Simulation summary

With DFT (PBEsol), we obtain for Mn substituting for Al at the (101)[010] symmetric tilt grain boundary in θ-CuAl2 (1.08 solute atoms per nm²) (remark: not checked against measurements; a lower structure of the clean boundary exists) a segregation energy from the same sort of site in bulk CuAl2 (negative if bound) (most stable site) of -0.06 eV.